Calculated properties

Task: estimate the TASK on r2SCAN geometries result for Zn-substituted SiGe (F-43m, 1.56% Zn occupancy on the Ge site, 3.7×10²⁰ cm⁻³) (ordered alloy, periodic array of neutral dopants, at the undoped r2SCAN lattice, no spin-orbit coupling) (remark: not checked against measurements).
Answer: energy of the conduction valley at L relative to the band edge (undoped host) 0.541 eV and change on doping in the energy of the conduction valley at L relative to the band edge -0.007 eV

Task: estimate the DFT-r2SCAN result for In-substituted ZnTe (F-43m, 3.12% In occupancy on the Zn site, 5.6×10²⁰ cm⁻³) (periodic array of neutral dopants, at the undoped r2SCAN+rVV10 lattice, no spin-orbit coupling) (remark: not checked against measurements; its carriers are neither clearly free nor bound).
Answer: energy of the conduction valley at L relative to the band edge (undoped host) 0.355 eV

Task: estimate the TASK on r2SCAN geometries result for SiGe (F-43m) with 6.25% of the Si atoms replaced by S (1.5×10²¹ cm⁻³) (ordered alloy, periodic array of neutral dopants, at the undoped r2SCAN lattice, site symmetry -43m, no spin-orbit coupling) (remark: not checked against measurements; another form is close in energy, and other methods may prefer it; its carriers are neither clearly free nor bound).
Answer: energy of the conduction valley at L relative to the band edge (undoped host) 0.541 eV

Q: What does DFT-r2SCAN give for GaP (F-43m) with 6.25% of the P atoms replaced by S (1.5×10²¹ cm⁻³) (periodic array of neutral dopants, at the undoped r2SCAN lattice, no spin-orbit coupling) (remark: not checked against measurements)?
A: The energy of the conduction valley at L relative to the band edge (undoped host) is 0.186 eV, the change on doping in the energy of the conduction valley at L relative to the band edge is -0.007 eV, the energy of the conduction valley at Γ relative to the band edge (undoped host) is 0.485 eV and the change on doping in the energy of the conduction valley at Γ relative to the band edge is -0.104 eV.

Task: estimate the DFT-r2SCAN result for GaP (F-43m) with 6.25% of the Ga atoms replaced by Mg (1.5×10²¹ cm⁻³) (periodic array of neutral dopants, at the undoped r2SCAN lattice, no spin-orbit coupling) (remark: not checked against measurements).
Answer: energy of the conduction valley at L relative to the band edge (undoped host) 0.186 eV, change on doping in the energy of the conduction valley at L relative to the band edge -0.022 eV, energy of the conduction valley at Γ relative to the band edge (undoped host) 0.485 eV and change on doping in the energy of the conduction valley at Γ relative to the band edge 0.030 eV

Q: What does DFT-r2SCAN give for GaP (F-43m) with 6.25% of the Ga atoms replaced by Ge (1.5×10²¹ cm⁻³) (periodic array of neutral dopants, at the undoped r2SCAN lattice, no spin-orbit coupling) (remark: not checked against measurements)?
A: The energy of the conduction valley at L relative to the band edge (undoped host) is 0.186 eV, the change on doping in the energy of the conduction valley at L relative to the band edge is -0.005 eV, the energy of the conduction valley at Γ relative to the band edge (undoped host) is 0.485 eV and the change on doping in the energy of the conduction valley at Γ relative to the band edge is 0.070 eV.

Task: estimate the TASK on r2SCAN geometries result for Ca-substituted GaAs (F-43m, 1.56% Ca occupancy on the Ga site, 3.4×10²⁰ cm⁻³) (periodic array of neutral dopants, at the undoped r2SCAN lattice, no spin-orbit coupling) (remark: not checked against measurements).
Answer: energy of the conduction valley at L relative to the band edge (undoped host) 0.338 eV and change on doping in the energy of the conduction valley at L relative to the band edge 0.003 eV